## ordered Hg0.75Mg0.25S in P-43m, No. 215
r2SCAN results
reciprocal of the direction-averaged inverse hole effective mass: 0.267 m_0

## LaYV2O8 in I-4m2
LDA results
remark: doubtful
reciprocal of the direction-averaged inverse hole effective mass: 1.437 m_0

## LaY2LuO6 in P3m1, No. 156
vdW-DF2 results
reciprocal of the direction-averaged inverse hole effective mass: 1.408 m_0

## Al3GaP2Sb2 in Pm
r2SCAN results
reciprocal of the direction-averaged inverse hole effective mass: 0.284 m_0
mixing enthalpy with respect to Pmc21 Al2PSb and Pmc21 Ga2PSb: 0.332 meV per atom

## Sb4Se4BrCl3 in P3m1, No. 156
rVV10 results
reciprocal of the direction-averaged inverse hole effective mass: 0.785 m_0
G_H: 14.36 GPa
E_Hill: 36.70 GPa
single-crystal elastic constant C11: 63.11 GPa
single-crystal elastic constant C12: 20.55 GPa
single-crystal elastic constant C13: 16.03 GPa

## NaLa2C3O9F in P-6m2, No. 187
PBEsol results
remark: doubtful
reciprocal of the direction-averaged inverse hole effective mass: 1.900 m_0

## InGa4P5 in Imm2
r2SCAN results
reciprocal of the direction-averaged inverse hole effective mass: 0.256 m_0
maximum phonon frequency at Γ (simulation cell): 382.6 cm^-1

## SrSnSSe in Pmm2, No. 25
WC results
remark: doubtful: the gap is so narrow that the bands may be inverted
reciprocal of the direction-averaged inverse hole effective mass: 0.072 m_0

## NaLi2As in Fm-3m
PBEsol results
reciprocal of the direction-averaged inverse hole effective mass: 0.272 m_0
G_H: 26.76 GPa
E_Hill: 64.20 GPa
single-crystal elastic constant C11: 63.52 GPa
single-crystal elastic constant C12: 21.66 GPa

## AgBSSe in I2_12_12_1, No. 24
PBEsol results
reciprocal of the direction-averaged inverse hole effective mass: 0.883 m_0
G_H: 24.22 GPa
E_Hill: 66.92 GPa
maximum phonon frequency at Γ (simulation cell): 655.6 cm^-1
ν_H: 0.381
longitudinal sound speed in the polycrystalline material: 4.746 km/s

## Cs2Y2MgZnSe6 in Amm2, No. 38
r2SCAN results
reciprocal of the direction-averaged inverse hole effective mass: 0.600 m_0
maximum phonon frequency at Γ (simulation cell): 342.9 cm^-1
mixing enthalpy with respect to Cmcm CsYZnSe3 and Cmcm CsYMgSe3: 0.711 meV per atom

## PbZn4Se5 in Imm2, No. 44
GLLB-SC results
remark: doubtful
reciprocal of the direction-averaged inverse hole effective mass: 0.797 m_0